Simulation summary

| crystal | symmetry | system | measured | theory | remark | result |
|---|---|---|---|---|---|---|
| Ti2HfZn3 | P4/mmm | - | - | PBEsol | - | shear modulus (Hill average) 51.48 GPa; Young's modulus (Hill average) 136.0 GPa; elastic constant C11 150.7 GPa; elastic constant C12 113.5 GPa; elastic constant C13 114.6 GPa; elastic constant C33 152.1 GPa |
| CuPdTiHf | P4mm | - | - | r2SCAN | - | resistivity from phonons at 300 K (in the basal plane) 19.81 μΩ cm; resistivity from phonons at 300 K (along c) 23.05 μΩ cm; electron-phonon coupling constant λ 0.339; electrons' mean free path at 300 K 6.679 nm |
| K5AuI2Br2 | Cm | - | - | r2SCAN | - | hole mass (harmonic mean over directions) 4.307 m_e; highest zone-centre vibration of the computed cell 135.2 cm⁻¹; energy of mixing from K5AuI4 and K5AuBr4 in the C2/m structure 4.984 meV/atom |
| Ag2TeBr6 | R-3 | - | - | rVV10 | - | volume 30 Å³ per atom |
| GaGeTe | C2/m | - | - | PBE0-1/3 | - | theoretical band gap 1.7 eV |
| Sn2GeSi5 | Cmm2 | - | - | GFN1-xTB (tight binding) | - | elastic Debye temperature 326.8 K |
| YGe2 | P6/mmm | - | YGe2 (phase not stated): band gap 0 eV (a metal, no gap) | MS2 | - | theoretical band gap 0.0 eV |
| GaAu | P-6m2 | - | - | N12 | - | density of states within about 0.2 eV of the Fermi level 0.288 states/eV per atom; mean Fermi velocity 11.34 10⁵ m/s |
| C40 NbSi2 | P6_222 | - | band gap 0 eV (a metal, no gap) | HISS | - | theoretical band gap 0.0 eV |
| Fe7Ga | I4/mmm | - | - | PBEsol | - | elastic Debye temperature 463.5 K |
| GaAlCo8La2 | Immm | - | - | PBEsol | - | energy of mixing from LaCo4Al and LaCo4Ga in the Cmmm structure -0.177 meV/atom; Poisson's ratio (Hill average) 0.319; longitudinal speed of sound in a polycrystal 5.057 km/s; transverse speed of sound in a polycrystal 2.610 km/s; elastic Debye temperature 357.8 K |
| Ba2TcH7 | Cm | +2.25% shear strain between [001] and [010] | - | PET-OMat-S+D3(BJ) (machine-learned potential) | - | lowest optical phonon at the zone centre (negative if imaginary) 25.17 cm⁻¹ |
| AlAuHf | P6_3/mmc | - | - | PBEsol | without LO-TO splitting | top optical phonon 327 cm⁻¹ |
| SnClBr3 | Cc | - | - | rVV10 | without LO-TO splitting | top optical phonon 314 cm⁻¹ |
| InAgSr | Imm2 | biaxially strained by -1.5% in the (001) plane | - | r2SCAN | - | volume 27 Å³ per atom |
| AuWTi | P-3m1 | - | - | PBEsol | - | energy of formation -0.1 eV per atom |